{"compound": "hexagonal ScCu₅", "space_group": "#191", "method": "GGA-PBEsol", "DOS near EF (about ±0.2 eV) [states/eV per atom]": 0.585, "isotropic shear modulus μ (Hill approximation) [GPa]": 55.38, "polycrystalline Young's modulus (Hill) [GPa]": 146.3, "c11 [GPa]": 204.2, "c12 [GPa]": 98.02, "c13 [GPa]": 96.22}
{"compound": "hexagonal WNiGa", "space_group": "#189", "method": "r2SCAN meta-GGA", "formation enthalpy [eV/atom]": 0.11}